We ran PET-OMat-S (machine-learned potential) on the hafnium molybdenum nitride HfMoN2 (P-6m2, hexagonal) (remark: without LO-TO splitting) and found that its maximum zone-center phonon frequency (no LO-TO splitting) is 580 cm⁻¹.
We ran MACE-MPA-0 (machine-learned potential) on the cadmium manganese sulfide Cd2MnS3 (Imm2, orthorhombic) (remark: without LO-TO splitting) and found that its maximum zone-center phonon frequency (no LO-TO splitting) is 289 cm⁻¹.
We ran PET-MAD-S 1.6+D3(BJ) (machine-learned potential) on Al2CS (P3m1, trigonal) (remark: without LO-TO splitting) and found that its maximum zone-center phonon frequency (no LO-TO splitting) is 749 cm⁻¹.
We ran DFT-PBE on intermetallic CoCuAl (F-43m, cubic) (remark: without LO-TO splitting) and found that its maximum zone-center phonon frequency (no LO-TO splitting) is 296 cm⁻¹.
We ran DFT-PBE on Mg3NP (Pnma, orthorhombic) (remark: without LO-TO splitting) and found that its maximum zone-center phonon frequency (no LO-TO splitting) is 571 cm⁻¹.
When HfZrS3Se (Pm, monoclinic) is calculated with PET-MAD-S 1.6+D3(BJ) (machine-learned potential) (remark: without LO-TO splitting), the maximum zone-center phonon frequency (no LO-TO splitting) is 317 cm⁻¹.
When intermetallic MnNiZn2 (P4/mmm, tetragonal) is calculated with DFT (LDA) (remark: without LO-TO splitting), the maximum zone-center phonon frequency (no LO-TO splitting) is 282 cm⁻¹.
We ran DFT-PBEsol on the aluminum indium arsenide AlIn5As6 (Cm, monoclinic) (remark: without LO-TO splitting) and found that its maximum zone-center phonon frequency (no LO-TO splitting) is 328 cm⁻¹.
When intermetallic NaAuPb (Fmmm, orthorhombic) is calculated with DFT-PBEsol (remark: without LO-TO splitting), the maximum zone-center phonon frequency (no LO-TO splitting) is 164 cm⁻¹.
When CoAgAl2 (P4/mmm) is calculated with PET-OMat-S (machine-learned potential) (remark: without LO-TO splitting), the maximum zone-center phonon frequency (no LO-TO splitting) is 351 cm⁻¹.
We ran DFT-PBEsol on CaSiGe (R3m, rhombohedral) (remark: without LO-TO splitting) and found that its maximum zone-center phonon frequency (no LO-TO splitting) is 330 cm⁻¹.
When VBGe2 (P3m1, trigonal) is calculated with DFT-PBEsol (remark: without LO-TO splitting), the maximum zone-center phonon frequency (no LO-TO splitting) is 481 cm⁻¹.
When HfSnS4 (Imma) is calculated with PET-OMAD-S (machine-learned potential) (remark: without LO-TO splitting), the maximum zone-center phonon frequency (no LO-TO splitting) is 328 cm⁻¹.
We ran PET-OMAD-S (machine-learned potential) on W2MoGeSi5 (Cm, monoclinic) (remark: without LO-TO splitting) and found that its maximum zone-center phonon frequency (no LO-TO splitting) is 410 cm⁻¹.
When intermetallic PtCu4 (Immm, orthorhombic) is calculated with MACE-MPA-0 (machine-learned potential) (remark: without LO-TO splitting), the maximum zone-center phonon frequency (no LO-TO splitting) is 218 cm⁻¹.
We ran SevenNet-0 (machine-learned potential) on NaBiSSe (Pmn2_1, orthorhombic) (remark: without LO-TO splitting) and found that its maximum zone-center phonon frequency (no LO-TO splitting) is 213 cm⁻¹.
When Hg2SSe (P6_3mc, hexagonal) is calculated with DFT-PBE (remark: without LO-TO splitting), the maximum zone-center phonon frequency (no LO-TO splitting) is 241 cm⁻¹.
When the titanium niobium aluminum carbide TiNb4AlC2 (P-6m2, hexagonal) is calculated with DFT-PBEsol (remark: without LO-TO splitting), the maximum zone-center phonon frequency (no LO-TO splitting) is 647 cm⁻¹.
We ran MACE-MPA-0+D3(BJ) (machine-learned potential) on Sb2SSeTe (R3m, rhombohedral) (remark: without LO-TO splitting) and found that its maximum zone-center phonon frequency (no LO-TO splitting) is 235 cm⁻¹.
When MgZnF4 (Cmmm) is calculated with DFT-PBE (remark: without LO-TO splitting), the maximum zone-center phonon frequency (no LO-TO splitting) is 488 cm⁻¹.
When Zr6CN5 (C2/m) is calculated with MACE-MPA-0 (machine-learned potential) (remark: without LO-TO splitting), the maximum zone-center phonon frequency (no LO-TO splitting) is 525 cm⁻¹.
When CuGa2SiN4 (P-6m2, hexagonal) is calculated with PET-OMAD-S (machine-learned potential) (remark: without LO-TO splitting), the maximum zone-center phonon frequency (no LO-TO splitting) is 684 cm⁻¹.
When the iron platinum silicide FePtSi2 (P2_1, monoclinic) is calculated with PET-OMat-S (machine-learned potential) (remark: without LO-TO splitting), the maximum zone-center phonon frequency (no LO-TO splitting) is 377 cm⁻¹.
We ran PET-OMat-S (machine-learned potential) on the lutetium cobalt manganese silicide LuCoMnSi2 (I-4m2, tetragonal) (remark: without LO-TO splitting) and found that its maximum zone-center phonon frequency (no LO-TO splitting) is 406 cm⁻¹.
We ran PET-MAD-S 1.6+D3(BJ) (machine-learned potential) on Mo2SSe2Te (P21/m) (remark: without LO-TO splitting) and found that its maximum zone-center phonon frequency (no LO-TO splitting) is 388 cm⁻¹.
When Cs2SnBr2I4 (Imm2) is calculated with DFT-PBE (remark: without LO-TO splitting), the maximum zone-center phonon frequency (no LO-TO splitting) is 176 cm⁻¹.
When intermetallic CoPtNi (P3m1, trigonal) is calculated with EAM (force field) (remark: without LO-TO splitting), the maximum zone-center phonon frequency (no LO-TO splitting) is 278 cm⁻¹.
When InGaSeTe (R3m, rhombohedral) is calculated with MACE-MPA-0+D3(BJ) (machine-learned potential) (remark: without LO-TO splitting), the maximum zone-center phonon frequency (no LO-TO splitting) is 241 cm⁻¹.
When intermetallic TiMoAl6 (C2/m, monoclinic) is calculated with EAM (force field) (remark: doubtful: it relaxed to a cell whose proportions differ from the given one's by over 8%; without LO-TO splitting), the maximum zone-center phonon frequency (no LO-TO splitting) is 281 cm⁻¹.
When the vanadium iron boride VFeB2 (Amm2, orthorhombic) is calculated with DFT-PBE (remark: without LO-TO splitting), the maximum zone-center phonon frequency (no LO-TO splitting) is 798 cm⁻¹.
We ran DFT-PBEsol on the titanium tungsten nitride TiWN (P3m1, trigonal) (remark: without LO-TO splitting) and found that its maximum zone-center phonon frequency (no LO-TO splitting) is 612 cm⁻¹.
When GaSbP6 (R3m, rhombohedral) is calculated with PET-OMAD-S (machine-learned potential) (remark: without LO-TO splitting), the maximum zone-center phonon frequency (no LO-TO splitting) is 390 cm⁻¹.